Computed values

compound & case & method & remark & Fermi level position above the Si$_{0.75}$Ge$_{0.25}$ VBM where the stable charge state changes between +1 and 0 [eV] & Fermi level position above the Si$_{0.75}$Ge$_{0.25}$ VBM where the stable charge state changes between 0 and -1 [eV] \\
\hline
interstitial H near the interface of SiO2 on Si0.75Ge0.25(110) strained to Si & 0.3 Å into the Si0.75Ge0.25 from interface 1, bonded to 2 Si at charge +1, bonded to 1 Si at charge -1 & HISS & one site in one model; a metastable level in HSE06; its rebonding leaves an atom further out short of a bond; the same calculation in HSE06 missed its lab check & 1.08 & 0.47 \\